First-principles data

* Pt(CO)2 adsorbed on Pt(111): rev-vdW-DF2 shortest bond from adsorbate Pt to surface Pt 2.66 Å, shortest bond from adsorbate C to surface Pt 1.99 Å, longest Pt-C bond length within the adsorbate 2.01 Å, longest C-O bond length within the adsorbate 1.17 Å